TaMo2Te6 [C2/m] | r2SCAN meta-GGA (remark: doubtful: it includes the strain energy of another functional's geometry) | formation enthalpy -0.28 eV/atom
monoclinic Zr₄NiIrGe₂Si₂ [Cm, monoclinic] | BEEF-vdW (remark: doubtful: it includes the strain energy of another functional's geometry) | formation enthalpy -0.88 eV/atom
NiCo4Pd [P3m1] | GGA-PBEsol | formation enthalpy 0.06 eV/atom
orthorhombic TaIrO₄ [Pmn2₁, orthorhombic] | GGA-PBEsol | formation enthalpy -1.84 eV/atom